Computed values

4H-SiC, point defect Ta_C, 4H polytype, quasi-cubic (k) C site, charge +3, Ta relaxed off the site, like an interstitial beside a vacancy
functional: hybrid DFT (HSE06)
remark: from a small supercell, whose images affect the defect strongly
Ta self-force constant along the softest principal axis: 27.6 eV/Å²
on-site IFC of Ta (intermediate axis): 40.7 eV/Å²
on-site spring constant k_max of tantalum in the direction of greatest stiffness: 41.2 eV/Å²